{"compound": "Ge dangling bond with two Ge and one O back bonds near the Ge(001)/Al2O3 interface", "system": "0.3 Å into the Ge from interface 2, the lower (001) face of Ge against Al2O3, total charge 0, reaction: Ge-H → bare Ge + H on a nearby anion", "method": "RPBE + transition-state theory with a kT/h prefactor", "remark": "one path at one site in one model; not checked against measurements", "log10 of the ZPE-corrected forward rate constant in s⁻¹ at 125 °C": 8.7, "log10 of the ZPE-corrected forward rate constant in s⁻¹ at 400 °C": 10.6}
{"compound": "a Ge dangling bond (backed by two Ge and one Si) near the interface of SiO2 on relaxed Si0.25Ge0.75(001)", "system": "0.5 Å into the Si0.25Ge0.75 from interface 2, total charge 0, reaction: Ge-H → bare Ge + H on a nearby anion", "method": "HSE06 + transition-state theory with a kT/h prefactor", "remark": "one path at one site in one model; this method missed its lab check", "log10 of the ZPE-corrected forward rate constant in s⁻¹ at 125 °C": -20.1, "log10 of the ZPE-corrected forward rate constant in s⁻¹ at 400 °C": -6.4, "log10 of the ZPE-corrected reverse rate constant in s⁻¹ at 125 °C": 3.4, "log10 of the ZPE-corrected reverse rate constant in s⁻¹ at 400 °C": 7.5}
{"compound": "Ga DB (As_2O back-bonded) near Al2O3/In0.5Ga0.5As(001) with cation termination", "system": "0.5 Å into the In0.5Ga0.5As from interface 2, the lower cation-terminated (001) face of In0.5Ga0.5As against Al2O3, total charge 0, reaction: Ga-H + NH3 → Ga-NH2 + H2", "method": "HSE06 + transition-state theory with a kT/h prefactor", "remark": "one path at one site in one model; not checked against measurements", "log10 of the ZPE-corrected forward rate constant in s⁻¹ at 125 °C": -4.8, "log10 of the ZPE-corrected forward rate constant in s⁻¹ at 400 °C": 2.7, "log10 of the ZPE-corrected reverse rate constant in s⁻¹ at 125 °C": -3.0, "log10 of the ZPE-corrected reverse rate constant in s⁻¹ at 400 °C": 3.7}
{"compound": "an N vacancy near the interface of Al2SiO5 on GaN(0001)", "system": "6.2 Å into the GaN from interface 2, the N face, (000-1), of GaN against Al2SiO5, total charge +2, reaction: H in the N vacancy → the vacancy + H on a nearby anion", "method": "r2SCAN + transition-state theory with a kT/h prefactor", "remark": "one path at one site in one model; not checked against measurements", "log10 of the ZPE-corrected forward rate constant in s⁻¹ at 125 °C": -15.7, "log10 of the ZPE-corrected forward rate constant in s⁻¹ at 400 °C": -3.8}
{"compound": "N vacancy near the pseudomorphic Al0.25Ga0.75N/GaN(0001) interface", "system": "6.0 Å into the Al0.25Ga0.75N from interface 1, the Ga face, (0001), of GaN against Al0.25Ga0.75N, total charge +2, reaction: H in the N vacancy → the vacancy + H on a nearby anion", "method": "r2SCAN + transition-state theory with a kT/h prefactor", "remark": "one path at one site in one model; not checked against measurements", "log10 of the ZPE-corrected forward rate constant in s⁻¹ at 125 °C": -14.5, "log10 of the ZPE-corrected forward rate constant in s⁻¹ at 400 °C": -3.1, "log10 of the ZPE-corrected reverse rate constant in s⁻¹ at 125 °C": 5.8, "log10 of the ZPE-corrected reverse rate constant in s⁻¹ at 400 °C": 9.0}
{"compound": "•Ge≡Ge3 defect near the GeO2/Ge(001) interface", "system": "0.9 Å into the Ge from interface 1, total charge 0, reaction: Ge-H + HCl → Ge-Cl + H2", "method": "r2SCAN+rVV10 + transition-state theory with a kT/h prefactor", "remark": "one path at one site in one model; not checked against measurements", "log10 of the ZPE-corrected forward rate constant in s⁻¹ at 125 °C": -7.3, "log10 of the ZPE-corrected forward rate constant in s⁻¹ at 400 °C": 1.2, "log10 of the ZPE-corrected reverse rate constant in s⁻¹ at 125 °C": 0.5, "log10 of the ZPE-corrected reverse rate constant in s⁻¹ at 400 °C": 5.8}